DFT results

With WC, we obtain for rhombohedral AgGeP (R3m, rhombohedral) (lattice parameters set to NaGeP values) a DOS within ~0.2 eV of EF of 0.323 states/eV per atom and an average Fermi velocity of 5.673 10⁵ m/s.
With DFT-HSE06, we obtain for monoclinic Mo5NbZr2 (C2/m, monoclinic) (lattice parameters set to Ti2NbMo5 values) a DOS within ~0.2 eV of EF of 0.704 states/eV per atom.
With DFT-r2SCAN, we obtain for tetragonal CuTiHf (I4mm, tetragonal) (-3% axial strain in the [100] direction) a DOS within ~0.2 eV of EF of 0.465 states/eV per atom, an average Fermi velocity of 3.781 10⁵ m/s, an E_strain of 7.117 meV per atom and an applied uniaxial stress (σ > 0 for tension) of -4.806 GPa.
With DFT-HSE06, we obtain for rhombohedral V2MoC2 (R-3m, rhombohedral) (lattice parameters set to TiV2C2 values) a DOS within ~0.2 eV of EF of 0.547 states/eV per atom.